Simulation summary

formula & space group & case & method & remark & result \\
\hline
RbFeSe2 & #15 & neutral selenium vacancy defect, 32-atom cell & DFT (LDA) & - & net spin magnetic moment per cell 0.002 μ_B; largest local spin magnetic moment μ_spin 3.212 μ_B \\
ScRu2Ga2 & #127 & - & hybrid DFT (HSE06) & - & calculated VBM–CBM gap 0.00 eV \\
VWPd4 (101) surface & #123 & 10.6 Å film & PET-OMat-S (machine-learned potential) & - & E_surf 1.97 J m⁻² \\
Mg3Se2Te & #9 & - & hybrid DFT (HSE06) & - & min. internuclear distance 2.577 Å \\
Ti2NbPd8 & #12 & - & DFT (r2SCAN) & - & volume per atom 15.2 Å³/atom \\
Pt3Ag & #187 & neutral interstitial nitrogen, 36-atom cell, Pt-rich & r2SCAN+rVV10 & doubtful: it includes the strain energy of another functional's geometry & energy of formation 2.67 eV \\
niobium diphosphide & #2 & - & M06-SX & - & calculated VBM–CBM gap 0.00 eV \\
Ca2Ag & I4/mcm & (100) surface, 14.8 Å film & hybrid DFT (HSE06) & - & calculated VBM–CBM gap 0.00 eV \\
Hf3TiSe4Te4 & P3m1 & neutral Te vacancy (site 1 of 4), 36-atom cell & BEEF-vdW & - & density of states N(E) averaged over approximately EF ± 0.4 eV 0.403 states/eV per atom \\
Ga4Al2PAs5 & #146 & neutral gallium antisite on the phosphorus site, 48-atom cell, from the pure elements & DFT-PBEsol & doubtful & energy of formation 2.30 eV \\
TaCo2Al5 & #139 & - & DFT (r2SCAN) & - & enthalpy of formation -0.44 eV atom⁻¹ \\
Rh2CuAl8 & #12 & - & AM05 & - & density of states N(E) averaged over approximately EF ± 0.4 eV 0.297 states/eV per atom \\
KNa2AsS4 & #121 & neutral arsenic antisite on the sodium site, 32-atom cell & AM05 & - & calculated largest energy gap near the Fermi level 1.143 eV; calculated gap between the highest occupied and lowest unoccupied levels 0.760 eV \\
Zr3Ta2Ge3 & #193 & neutral tantalum vacancy defect, 32-atom cell & HISS & - & density of states N(E) averaged over approximately EF ± 0.4 eV 0.376 states/eV per atom \\
KGeTe3 & #2 & - & PET-OMat-S (machine-learned potential) & without LO-TO splitting & highest phonon wavenumber at q = 0 (without LO–TO splitting) 226 1/cm \\
Y2Sc4InN7 & Imm2 & - & HISS & - & calculated largest energy gap near the Fermi level 1.979 eV; calculated gap between the highest occupied and lowest unoccupied levels 1.979 eV \\